DFT results

Bi2Ge2S5 (space group P-3m1) was studied in HSE06 with spin-orbit coupling, where its difference between the direct and fundamental band gaps (HSE06+SOC) equals 0.08 eV and its E_g(HSE06) − E_g(HSE06+SOC) equals 0.37 eV.
KAu3In4 (space group P4/mmm) was studied in r2SCAN+rVV10, where its mass density equals 9.20 g/cc, its energy above the lowest-energy combination of other phases equals 26 meV atom⁻¹, its atomization energy per atom equals 3.17 eV atom⁻¹ and its electronic density of states at the Fermi level N(E_F) equals 0.39 per eV per atom.